Computed values

triclinic C10H11NTe (space group P-1, #2) / r2SCAN + SOC / E_g (r2SCAN+SOC) 3.05 eV
monoclinic C8H16Br4S2Te (space group P21/c, #14) / r2SCAN + SOC / E_g (r2SCAN+SOC) 2.03 eV
monoclinic H1 O3 P1 (space group P21/c, #14) / r2SCAN + SOC / E_g (r2SCAN+SOC) 6.28 eV
orthorhombic Cs2 S2 Se1 (space group Cmc21, #36) / r2SCAN + SOC / E_g (r2SCAN+SOC) 1.44 eV
trigonal Sc4 Te9 Y2 (space group P-3c1, #165) / r2SCAN + SOC / E_g (r2SCAN+SOC) 0.68 eV
triclinic C16H10BrFO (space group P-1, #2) / r2SCAN + SOC / E_g (r2SCAN+SOC) 2.36 eV
monoclinic Cu1 La1 S2 (space group P21/c, #14) / r2SCAN + SOC / E_g (r2SCAN+SOC) 1.53 eV
monoclinic O3 Pt1 Se1 (space group C2/m, #12) / r2SCAN + SOC / E_g (r2SCAN+SOC) 0.83 eV
monoclinic Br3 In2 Tl1 (space group P21/m, #11) / r2SCAN + SOC / E_g (r2SCAN+SOC) 1.74 eV
rhombohedral As1 Ca1 I1 Sr1 (space group R3m, #160) / r2SCAN + SOC / E_g (r2SCAN+SOC) 1.71 eV
monoclinic As2 Ge3 P1 (space group C2/m, #12) / r2SCAN + SOC / E_g (r2SCAN+SOC) 0.86 eV
Rb2Tl3InCl6 (space group C2/m) / r2SCAN + SOC / E_g (r2SCAN+SOC) 2.59 eV